Computed values

At the r2SCAN+rVV10 level, the reaction S-S + H2O → S-OH + H-S of one molecule with one S-S bond in amorphous GeS2 (at one 2.05 Å bond picked as typical, with the attacked S bonded to 1 S and 1 Ge, and the leaving S to 1 S and 1 Ge at an angle of 101° to the bond, before the molecule comes) (remark: a learned potential made the glass) shows a net atomic charge on the attacked S (Bader) of -0.32 e and an AIM charge on the departing sulfur atom of -0.31 e.